Crystal & Space group & Theory & Remark & Enthalpy of formation [eV atom⁻¹] \\
\hline
LiYSe2 & I41/amd & LAK & doubtful: it includes the strain energy of another functional's geometry & -1.87 \\
B4PAsSb2 & R3m & optB88-vdW & doubtful: it includes the strain energy of another functional's geometry & 0.20 \\
monoclinic In$_3$Ga$_3$P$_5$Bi & Cm & GGA-PBEsol & - & -0.17 \\
tetragonal ZnTi$_4$ & I4/mmm & vdW-DF3-opt2 & doubtful: it includes the strain energy of another functional's geometry & -0.08 \\
hexagonal GaAuSSe & P6$_3$mc & rVV10 & - & -0.13 \\
orthorhombic VZnO$_3$ & Cmcm & LDA & doubtful: it includes the strain energy of another functional's geometry & -2.22 \\
orthorhombic Zn$_2$HgS$_3$ & Imm2 & r²SCAN & - & -0.71 \\
cubic AgPdTi$_6$ & Pm$\bar{3}$ & optPBE-vdW & - & -0.16 \\
trigonal PbGe$_{12}$Si$_3$ & P3m1 & PET-OMAD-S (machine-learned potential) & - & 0.07 \\
orthorhombic Al$_2$GaSb$_3$ & C222 & LDA & - & -0.18 \\
monoclinic WTaGe$_2$Si$_2$ & C2/m & LDA & - & -0.26 \\
orthorhombic Zn$_4$In$_3$MgCa$_2$ & C222 & GGA-PBEsol & - & -0.26 \\
rhombohedral ordered SnGe$_{0.5}$Si$_{0.5}$O$_3$ & R3 & SCAN+rVV10 & doubtful: it includes the strain energy of another functional's geometry & -2.06 \\
monoclinic ordered MgGeAs$_{1.5}$P$_{0.5}$ & C2 & GGA-PBEsol & - & -0.25 \\
trigonal MoW$_2$Nb$_2$C$_5$ & P3m1 & rSCAN & - & -0.24 \\
tetragonal CdPt & P4/nmm & WC & doubtful: it includes the strain energy of another functional's geometry & -0.14 \\